Simulation summary

- Bi (space group C2/c): r2SCAN+rVV10 density 10.48 g/cm³, energy above competing phases 85 meV/atom, cohesive energy 2.46 eV/atom, states at Fermi level 0.41 per eV per atom [measured: Bi (R-3m): cohesive energy = 2.18 eV per atom (0 K); Bi (α, R-3m): density = 9790 kg/m³ (293 K)]
- ilmenite-type zinc metatitanate: r2SCAN+rVV10 density 5.24 g/cm³, energy above competing phases -4 meV/atom, cohesive energy 5.74 eV/atom [measured: density = 5.12 g/cm³ (298 K)]